Calculated properties

Within MACE-MPA-0 (machine-learned potential), monoclinic IrO₄Sr (C2/c) is found to have a shear modulus (Hill average) of 21.13 GPa, a Young's modulus (Hill average) of 56.62 GPa, a Poisson's ratio (Hill average) of 0.340, a longitudinal speed of sound in a polycrystal of 3.752 km/s, a transverse speed of sound in a polycrystal of 1.847 km/s and an elastic Debye temperature of 248.4 K.

Within MACE-MPA-0 (machine-learned potential), hexagonal InMg₂Ru (P6₃/mmc) is found to have a shear modulus (Hill average) of 26.29 GPa, a Young's modulus (Hill average) of 70.27 GPa, an elastic constant C11 of 130.7 GPa, an elastic constant C12 of 98.48 GPa, an elastic constant C13 of 21.34 GPa and an elastic constant C33 of 119.8 GPa.

orthorhombic BeTe₈Zn₇ (Amm2) was studied in DFT-PBEsol, where its shear modulus (Hill average) equals 25.65 GPa, its Young's modulus (Hill average) equals 65.98 GPa and its Poisson's ratio (Hill average) equals 0.286.

Within DFT-PBEsol, TiAuAl (F-43m) is found to have a shear modulus (Hill average) of 58.24 GPa, a Young's modulus (Hill average) of 152.1 GPa, an elastic constant C11 of 185.4 GPa, an elastic constant C12 of 102.7 GPa and an elastic constant C44 of 73.31 GPa.